Computed values

* K₃Mn₂Cl₂F₅ in I4/mmm, #139: r2SCAN+U maximum spin moment within an atomic sphere 4.20 Bohr magnetons
* Ba3Zn in Cmcm: r2SCAN+rVV10 mean atoms-in-molecules (AIM) basin volume for Ba 47.1 Å3, mean atoms-in-molecules (AIM) basin volume for Zn 48.9 Å3
* CaNiP₂O₇ in P1̄, #2: r2SCAN+U Néel point 6.4 K, T_MFA 9.3 K, T_CW -3.5 K, width of the magnon spectrum 3.1 meV, maximum spin-wave velocity 1.0 km s⁻¹, minimum magnon velocity v_min 0.59 km s⁻¹
* Bi₂NiZrO₆ in P2₁/c, #14: r2SCAN+U heat of formation -2.0 eV atom⁻¹
* Rh₂In₂Sn in P4/mbm, #127: r2SCAN meta-GGA lightness in the CIE L*a*b* color space 77, a* coordinate in CIELAB color space 2, CIELAB b* (+ yellow, − blue) 6, C* value in CIELAB color space 7
* HfTaMnRu in P4mm, #99: r2SCAN meta-GGA nearest-neighbour Ta–Mn distance 2.64 Å, nearest-neighbour Ta–Ru distance 2.73 Å, nearest-neighbour Hf–Mn distance 2.74 Å
* ScRh₆Al₅ in Cmmm, #65: r2SCAN meta-GGA bulk modulus B 202 GPa
* ScZrPd₄Ga₂ in P6̄m2, #187: r2SCAN meta-GGA average Bader charge of Sc 1.68 e, average Bader charge of Zr 1.78 e, average Bader charge of Pd -1.01 e, average Bader charge of Ga 0.29 e
* Sc₃MgPt₂ in P4/mmm, #123: r2SCAN meta-GGA electric field gradient V_zz at Mg 1.19 ×10²¹ V/m², magnesium electric field gradient (EFG) asymmetry parameter 0.00, Mg quadrupolar coupling magnitude 5.70 MHz, highest ν_NQR(Mg) 1.71 MHz
* Cs2NaYAt6 in Fm-3m: HSE06 hybrid DFT computed band gap 3.6 eV
* BaCa₂Ge₂ in P2₁/m, #11: r2SCAN meta-GGA plasma energy 1.39 eV, r.m.s. Fermi speed 2.95 ×10⁵ m/s, product of electrical resistivity ρ and carrier mean free path λ 93.7 ×10⁻¹⁶ Ω m², minimum unscreened plasma frequency 0.47 eV, maximum plasma frequency 2.16 eV, product of resistivity and electron mean free path along the most favourable axis 47.1 ×10⁻¹⁶ Ω m²
* SrLaCuS3 in Pnma: r2SCAN meta-GGA La 5d orbital occupancy per atom 1.8, La 4f orbital occupancy per atom 0.2, barycentre of the filled part of the La 4f band referenced to the valence band edge E_v -1.80 eV, Cu 3d orbital occupancy per atom 9.7, barycentre of the filled part of the Cu 3d band referenced to the valence band edge E_v -1.91 eV, S 3p orbital occupancy per atom 5.0
* Sc₂RhCu in Pmma, #51: r2SCAN meta-GGA shear modulus 50.3 GPa, Young's modulus E 132 GPa, negative ratio of transverse to axial strain 0.31, volumetric mass density 6.34 g/cm^3, K 118 GPa, universal anisotropy 0.03
* ordered Hg₀.₂₅Zn₀.₇₅S in P4̄3m, #215: HSE06 hybrid DFT computed smallest direct band-gap energy E_g,dir 2.39 eV, computed E_g^SOC 2.36 eV, computed direct gap E_g,dir with spin-orbit coupling included 2.36 eV
* Li2S in Pnma: r2SCAN meta-GGA electric field gradient V_zz at S 0.43 ×10²¹ V/m², sulfur electric field gradient (EFG) asymmetry parameter 0.47, S quadrupolar coupling magnitude 0.726 MHz, highest ν_NQR(S) 0.376 MHz
* PrNHCl in P6₃mc, #186: r2SCAN meta-GGA electron band mass 1.00 m₀